First-principles data

P42/nmc tetragonal Hf0.25Zr0.75O2, Mg on 3.12% of cation sites, compensating O vacancies on 1.56% of O sites, unstressed, disorder represented by a single Zr24Hf7MgO63 quasirandom cell | r2SCAN+rVV10 | mean Born charge of magnesium: 2.31 e | mean Born charge of zirconium: 5.39 e | mean Born charge of hafnium: 5.30 e | mean Born charge of oxygen: -2.68 e